Computed values

L12 LaTl3 (crystal structure from r2SCAN) was studied in r2SCAN + Boltzmann transport with a constant mean free path (remark: this method missed its lab check; the mean Hall coefficient's sign depends on the scattering that is assumed; the bands' parts of the mean Hall coefficient nearly cancel, so unequal scattering could change even its sign), where its ordinary RH at 295 K (low-field limit, negative if electron-like) equals 1.11 ×10⁻¹⁰ m³/C.

Within DFT-HSE06, wurtzite ZnO with Li on 8.33% of the cation sites and Al on 8.33% of the cation sites (stress-free, one quasi-random Zn40Li4Al4O48 cell) (remark: not checked against measurements) is found to have an ε⊥(0) relative to c at fixed strain of 8.25 and a static dielectric tensor component ε33 at fixed strain of 9.62.